DFT results

When a free-standing (001) film of 6 cation layers cut from polar orthorhombic (Pca21) HfO2 (polar axis c, with 1 × (O²⁻ added on the positive face and O²⁻ taken off on the negative face) per 26 Å² cell, faces named by its polarization as cut) is calculated with HSE06 on r2SCAN+rVV10 geometries (remark: not checked against measurements; the film left that phase as it relaxed, and what it became depends on the search), the excess energy per surface area (mean of both faces, relative to the crystal) is 1.376 J/m², the energy relative to the bulk monoclinic (P21/c) phase is 447.5 meV per cation and the vacuum level at the polarization's positive face minus that at its negative face is 0.00 eV.